Calculated properties

| compound | symmetry | system | functional | remark | result |
|---|---|---|---|---|---|
| orthorhombic KNO2 | Amm2, No. 38 | - | HSEsol | - | effective mass of electrons 2.64 m0 |
| CaCuMgSi2 | I-4m2 | on the lattice of CaAgMgSi2 | HSE06 | - | D(E) averaged from about 0.2 eV below to about 0.2 eV above E_F 0.170 states/eV per atom |
| trigonal Ga3Al3TeSe2S3 | P31m, No. 157 | -1% (0001) biaxial strain | HSE06+D3(BJ) | - | theoretical lowest direct band-gap energy E_dir 2.190 eV; energy relative to the unstrained structure 1.901 meV atom⁻¹; mean in-plane stress (negative in compression) -1.331 GPa |
| Na2ScSbSe4 | P2/m | - | r2SCAN | - | volume per atom 24.5 Å³ per atom |
| monoclinic ordered K0.5Na0.5NbO3 | Pm, No. 6 | -0.75% (001) biaxial strain | r2SCAN | - | volume per atom 12.7 Å³ per atom |
| tetragonal Cs2SeCl4Br2 | I4/mmm, No. 139 | - | PET-OMat-S+D3(BJ) (machine-learned potential) | - | formation energy from the elements -1.42 eV atom⁻¹ |
| cubic Eu3InO | Pm-3m, No. 221 | - | HSE06 | - | magnetic moment 4.38 μ_B/atom |
| ZnNi2Ga | Fm-3m | - | r2SCAN | - | lowest Γ-point phonon frequency excluding acoustic modes (imaginary reported as negative) 170.1 cm⁻¹ |
| monoclinic Li2HgSnTeSe3 | Cm, No. 8 | - | r2SCAN | - | effective mass of electrons 0.15 m0 |
| orthorhombic TaAlRu3 | Cmcm, No. 63 | - | SevenNet-0 (machine-learned potential) | - | formation energy from the elements -0.41 eV atom⁻¹ |
| YSc2Al3N6 | P3m1 | - | PET-OMAD-S (machine-learned potential) | - | Hill shear modulus 149.0 GPa; modulus of elasticity (Hill average) 363.0 GPa; single-crystal elastic constant C11 429.3 GPa; single-crystal elastic constant C12 135.4 GPa; single-crystal elastic constant C13 75.96 GPa; single-crystal elastic constant C33 496.9 GPa |
| GdScO2 | R-3m | at 12 GPa | PBEsol | - | volume per atom 15.5 Å³ per atom |
| monoclinic ordered Cs0.25Rb0.75I2 | Cm, No. 8 | - | PET-OMAD-S (machine-learned potential) | without LO-TO splitting | ω_max(Γ) 156 cm⁻¹ |
| rock-salt InP | Fm-3m | -2.25% uniaxial strain along [111], other dimensions held | PBEsol | - | D(E) averaged from about 0.2 eV below to about 0.2 eV above E_F 0.511 states/eV per atom; average v_F 7.547 10⁵ m/s; energy relative to the unstrained structure 4.421 meV atom⁻¹; uniaxial stress (tension positive) -3.118 GPa |
| orthorhombic Cu2IrAg | Pmmm, No. 47 | - | HSE06 | - | theoretical bandgap energy 0.00 eV |
| Mo2NiAl3 | R-3m | - | HSE06 | - | formation energy from the elements -0.37 eV atom⁻¹ |
| tetragonal Ca4Zn | I4/mmm, No. 139 | - | PBEsol | - | density 2.238 g/cm³; avg. NN distance r_NN 3.373 Å; length of lattice vector a 3.717 Å; lattice parameter c 24.24 Å; Ca-site bond distance averaged over the first neighbor shell 3.706 Å |
| monoclinic RbAgAlF6 | C2, No. 5 | - | PET-MAD-S 1.6 (machine-learned potential) | - | Hill shear modulus 8.77 GPa; modulus of elasticity (Hill average) 24.18 GPa; Hill-averaged Poisson ratio 0.378; polycrystalline longitudinal elastic wave velocity v_l 3.531 km/s; transverse elastic wave velocity in the polycrystal 1.563 km/s; elastic-constant Debye temperature T_D 203.6 K |
| monoclinic B4NP2As | Cm, No. 8 | - | HSE06 | - | volume per atom 10.4 Å³ per atom |
| tetragonal V4GaSn | P4/mmm, No. 123 | - | PBEsol | - | single-crystal elastic constant C33 263.2 GPa; single-crystal elastic constant C44 109.2 GPa; Hill-averaged Poisson ratio 0.274; polycrystalline longitudinal elastic wave velocity v_l 6.146 km/s; transverse elastic wave velocity in the polycrystal 3.432 km/s; elastic-constant Debye temperature T_D 467.2 K |
| monoclinic ordered In0.5Ga0.5P0.25Sb0.25As0.5 | Pm, No. 6 | - | PBEsol | - | volume per atom 26.1 Å³ per atom |
| tetragonal PbGe9 | I-4m2, No. 119 | - | PBEsol | - | formation energy from the elements 0.09 eV atom⁻¹ |
| Pt2Mo-type MoNi2 | - | -3% (001) biaxial strain | r2SCAN | - | volume per atom 11.6 Å³ per atom |
| orthorhombic Pb4SnS3TeSe | Imm2, No. 44 | - | PET-OMat-S (machine-learned potential) | - | volume per atom 29.1 Å³ per atom |